| crystal | symmetry | case | theory | remark | result | measured |
|---|---|---|---|---|---|---|
| Hf₃Cu₄Si₂ | P6̄2m, No. 189 | - | DFT (PBEsol) | - | shear modulus 89 GPa; Young's modulus 225 GPa | - |
| LiCu2O2 | Pnma | - | DFT (r2SCAN) | - | bulk modulus 101 GPa | - |
| SiO₂ | C2/m, No. 12 | (001) facet | r2SCAN+rVV10 | - | semilocal electron affinity 2.15 eV; semilocal ionisation energy 8.69 eV | SiO2 (amorphous): electron affinity = 0.9 eV (300 K, approximate), ionisation energy = 9.4 eV |
| PtB₂₆N₂₇ | P1, No. 1 | - | r2SCAN+rVV10 | - | density 2.91 g/cm³; energy above competing phases 109 meV/atom; cohesive energy 6.79 eV/atom | - |
| Cu₁₆AlB₁₅Se₃₂ | I4̄, No. 82 | - | r2SCANh | - | volume 17.1 Å³/atom | - |
| La₃Pd₄Zn₄ | Immm, No. 71 | (001) facet | DFT (PBEsol) | - | surface energy 1.15 J/m2 | - |
| Mg₁₅CdTe₈S₈ | C2, No. 5 | - | HSEsol | - | calculated band gap with spin-orbit coupling 3.05 eV; density 3.34 g/cm³; energy above competing phases 67 meV/atom | - |
| Li3TaO4 | P2/c | - | r2SCAN+rVV10 | - | net moment 0.00 μB/atom | - |
| Na₇Sr₈Mn₈SnH₄₈ | Cm, No. 8 | - | DFT (r2SCAN) | - | shear modulus 22 GPa; Young's modulus 54 GPa | - |
| Cu₃Si | P6₃/mmc, No. 194 | He at an interstitial site (Heᵢ) | DFT (r2SCAN) | - | binding energy of one added He atom -4.09 eV; volume that one added He atom takes up 14.3 Å³; change of the cell's net moment with one He atom added 0.00 μB | - |
| TmBiTe₃ | P2₁/m, No. 11 | - | hybrid DFT (HSE06) | 4f levels left out | calculated band gap 1.46 eV | - |
| ScZr₃ | P6₃/mmc, No. 194 | spin-restricted | r2SCAN+rVV10 | - | density 5.67 g/cm³; cohesive energy 5.55 eV/atom; states at Fermi level 0.696 per eV per atom | - |
| Ba2Ni5Ge4 | C2/m | - | r2SCAN+rVV10 | - | volume 18.8 Å³/atom | - |
| Hg2Ge2AsP3 | C2 | - | DFT (r2SCAN) | - | energy of the cheapest swap of two unlike atoms 1.20 eV | - |
| BaCd₃Zn₈Te₁₂ | P1, No. 1 | - | HSEsol | - | net moment 0.00 μB/atom | - |
| RbBi₅Nb₄O₁₈ | Cm, No. 8 | (010) facet | r2SCAN+rVV10 | from the mean of two faces 2.8 eV apart | semilocal electron affinity 2.53 eV; semilocal ionisation energy 5.66 eV | - |
| wakefieldite-(Nd) (NdVO₄) | - | - | DFT (r2SCAN) | 4f levels left out | calculated gap's slope with the logarithm of the volume -1.08 eV; gap's slope with pressure 8.6 meV per GPa; calculated least direct gap's slope with the logarithm of the volume -1.08 eV | - |
| spinel CoFe2O4 | Fd-3m | start: r²SCAN+U | DFT (r2SCAN+U) | - | band gap of the r2SCAN+U run from which G0W0 starts 0.83 eV | - |
| ScInS₂ | P6₃/mmc, No. 194 | - | DFT (r2SCAN) | - | energy of formation -1.51 eV/atom | - |
| Eu3InO | Pm-3m | (100) surface | r2SCAN+rVV10 | - | surface energy 0.83 J/m2 | - |
| ZrRh₃B | Pm3̄m, No. 221 | (110) facet | DFT (r2SCAN) | - | surface energy 2.30 J/m2 | - |
| Fe15Pt40Bi | P1 | - | DFT (r2SCAN) | - | volume 14.9 Å³/atom | - |
| ferroelectric orthorhombic ZrO₂ | - | In replacing Zr (In_Zr) | r2SCAN, against HSE06's band edges | - | defect's donor level, below the conduction-band bottom 4.79 eV; defect's acceptor level, above the valence-band top 0.80 eV; defect's deepest level, from the nearer band edge 0.80 eV | - |
| PbTi₃O₇ | P2₁/m, No. 11 | - | DFT (r2SCAN) | - | volume 12.2 Å³/atom | - |
| NdZr₁₅O₃₂ | P1, No. 1 | - | PBE0 | - | density 5.85 g/cm³; energy above competing phases 46 meV/atom | - |
| RbInO | C2/m, No. 12 | - | r2SCAN+rVV10 | - | energy of formation -1.27 eV/atom | - |
| CaGeSe₂ | Pm, No. 6 | - | hybrid DFT (HSE06) | - | calculated least direct gap 1.14 eV; calculated band gap with spin-orbit coupling 1.04 eV | - |
| Gd₁₁InAl₂₀O₄₈ | F222, No. 22 | - | hybrid DFT (HSE06) | - | calculated band gap 5.89 eV | - |
| Ni₅Pt₂ | C2/m, No. 12 | (111) facet | DFT (r2SCAN) | - | work function 4.66 eV | - |
| Bi2NiMnO6 | C2/c | - | r2SCAN+U+rVV10 | - | bulk modulus 146 GPa | - |
| SnSi₇ | P4̄3m, No. 215 | - | DFT (r2SCAN) | - | shear modulus 60 GPa; Young's modulus 145 GPa | - |
| SrCaMgP₂ | Cmc2₁, No. 36 | Fe at an interstitial site (Feᵢ) | the study of a defect (r2SCAN+rVV10, against HSE06's band edges) | - | defect's formation energy in mid-gap, under the growth that favours it 1.75 eV; interstitial's formation energy in mid-gap, from its element 1.75 eV | - |